| Formula | Symmetry | Case | Theory | Remark | Result |
|---|---|---|---|---|---|
| monoclinic NiV2O6 (nickel(II) metavanadate) | C2/m | - | DFT (r2SCAN) | the magnetic order is undecided | total magnetic moment per atom 0.22 μB/atom |
| orthorhombic KSr4P2I3 | Immm | - | DFT (r2SCAN) | - | formation enthalpy -1.62 eV/atom |
| rhombohedral PbLu6Bi9Te24 | R3m | - | r2SCAN+rVV10 | - | formation enthalpy -0.73 eV/atom |
| orthorhombic TiMnSi2 | Pbam | (100) facet | DFT (r2SCAN) | - | vacuum work function 3.97 eV |
| cubic Sr8NiFe6RhO24 | Pm-3m | - | DFT (r2SCAN) | - | energy relative to competing phases 14 meV atom⁻¹; DOS at the Fermi level 0.27 per eV per atom |
| orthorhombic TaNi2Te2 | Pnma | - | DFT (r2SCAN) | - | interlayer sliding barrier 0.60 meV/Å^2; sliding barrier ΔE_slide (larger value if there are two inequivalent gaps) 0.60 meV/Å^2 |
| CuScW2O8 | C2/c | - | DFT (r2SCAN) | - | mass density 7.36 g/cm3; energy relative to competing phases -3 meV atom⁻¹; E_coh 6.29 eV/atom |
| orthorhombic NaBa3Ge4 | Pmmn | - | DFT (r2SCAN) | - | formation enthalpy -0.56 eV/atom |
| orthorhombic Sm3AlS6 | Cmc21 | - | DFT (r2SCAN) | - | shear modulus μ 30 GPa; E 80 GPa |
| orthorhombic Cs2LiAlAsP | Pbam | (010) facet | r2SCAN+rVV10 | - | ionization potential 1.36 eV |
| tetragonal Ga2SiTe | I-42d | - | the study of doping limits (r2SCAN+rVV10, against HSE06's band edges) | - | n-type doping limit below the conduction band minimum 0.48 eV; Fermi-level limit for hole doping, measured upward from the top of the valence band 0.05 eV; max(n-type doping limit below CBM, p-type doping limit above VBM) 0.48 eV |
| tetragonal Ga4AlN5 | I-4m2 | - | the study of doping limits (r2SCAN, against HSE06's band edges) | - | Fermi-level limit for hole doping, measured upward from the top of the valence band 0.23 eV; n-type doping limit below the conduction band minimum -1.21 eV |
| triclinic Zn2PtO4 | P1 | - | derived from HSE06, and from the study of doping limits (r2SCAN, against HSE06's band edges) | - | width of the Fermi-level window between the doping limits 0.66 eV |
| orthorhombic Nb2MoCN2 | Amm2 | (001) facet | DFT (r2SCAN) | - | specific surface energy 3.11 J/m² |
| tetragonal W2Al | P4/nmm | (001) facet, slab: large | RPBE | - | RPBE ΔE_ads(*H) -0.17 eV |
| monoclinic TiMo2Al5Si | C2 | - | DFT (r2SCAN) | - | theoretical electronic band gap 0.00 eV |
| hexagonal YHf2B6 | P6/mmm | - | DFT (r2SCAN) | - | shear modulus μ 221 GPa; E 499 GPa |
| trigonal Be4Se3S | P3m1 | - | the study of doping limits (r2SCAN, against HSE06's band edges) | - | Fermi-level limit for hole doping, measured upward from the top of the valence band -0.84 eV; n-type doping limit below the conduction band minimum 1.22 eV |
| monoclinic LuBi3O6 | Cm | spin polarisation off | r2SCAN+U | - | V/N 16.4 Å^3/atom |
| rhombohedral AlMo31O48 | R3 | - | r2SCAN+U | - | FM stabilisation energy against the most favourable competing order -210 meV per magnetic atom |
| monoclinic CaLa2SnO6 | P21/c | - | r2SCAN+rVV10 | - | formation enthalpy -3.20 eV/atom |
| tetragonal MgMnGa2 | P4/mmm | - | DFT (r2SCAN) | - | mass density 5.60 g/cm3; energy relative to competing phases 66 meV atom⁻¹; E_coh 2.80 eV/atom; DOS at the Fermi level 0.32 per eV per atom |
| hexagonal HfTi2SbN2 | P63/mmc | - | DFT (r2SCAN) | - | shear modulus μ 66 GPa; E 178 GPa |
| orthorhombic CaTa2O6 (calcium metatantalate) | Pmc21 | - | DFT (r2SCAN) | - | formation enthalpy -3.27 eV/atom |